DFT results

| Compound | Space group | Theory | Result |
|---|---|---|---|
| Ba-Au-Zn-Ga compound Ba2AuZn4Ga3 | #115 | r²SCAN | mean atomic volume 22 Å³ per atom |
| dysprosium iridium germanide (DyIrGe2) | #71 | r²SCAN | enthalpy of formation -0.9 eV atom⁻¹ |